1. bixbyite indium(III) oxide (Ia-3, no. 206), O self-interstitial neighboring a H interstitial defect, net charge -1 e: DFT-r2SCAN (remark: such values missed their lab check, which had only other elements) mean initial-state In 3d binding energy shift of 3 atoms at 2.3 Å from the defect centre, relative to the pristine crystal -0.48 eV, mean initial-state In 3d binding energy shift of 3 atoms at 3.1 Å from the defect centre, relative to the pristine crystal -0.41 eV, mean initial-state In 3d binding energy shift of 3 atoms at 4.3 Å from the defect centre, relative to the pristine crystal -0.51 eV